Co6MoNb [P-6m2] by DFT-LDA (remark: doubtful) → E_form -0.2 eV per atom
GaAl2P3 [P3m1] by DFT (PBEsol) → E_form -0.5 eV per atom
Au2CRh2S [P4mm] by PET-OMat-S (machine-learned potential) (remark: doubtful: it includes the strain energy of another functional's geometry) → E_form 0.7 eV per atom
Ge2Os2Th [I4/mmm] by DFT (PBEsol) → E_form -0.5 eV per atom
CrMnO6Y2 [P-6m2] by r2SCAN meta-GGA (remark: doubtful: it includes the strain energy of another functional's geometry) → E_form -3.0 eV per atom
CGaGeTa [R3m] by DFT (PBE) → E_form 0.3 eV per atom
In4SSeTe2 [P3m1], P3m1 order with 12% unlike pairs by PET-OMAD-S+D3(BJ) (machine-learned potential) → E_form -0.3 eV per atom
ScAgSTe [Pmm2] by AM05 → E_form -0.9 eV per atom